Q: What does r2SCAN give for Mg5Pb (R32)?
A: The D(E) averaged from about 0.2 eV below to about 0.2 eV above E_F is 0.402 states/eV per atom.

Q: What does r²SCAN+D3(BJ) give for Ta2ReMoS8 (Pmm2)?
A: The heat of formation is -1.01 eV atom⁻¹.